DD-RSH-CAM predicts that ordered CsYS1.5Te0.5 (space group P3m1) (-4.5% equibiaxial strain in (0001), other strain components zero) has a computed bandgap of 1.52 eV.
DFT (LDA) predicts that TiSi2S6 (space group P-31m) has a computed bandgap of 0.00 eV.